Computed values

compound; space group; system; method; remark; net magnetic moment of the simulation cell (spin only) [μB]; largest on-site spin moment [μB]
rhombohedral LaFeAl2O6; R3; neutral V_Al (site 1 of 2), 40-atom cell; TASK; not the ground state; 17; 4.038
CaAl2SiO6; Cc; Zn substituting for Al (4-fold site), 1 in 8; GGA-PBEsol; -; 1; 0.326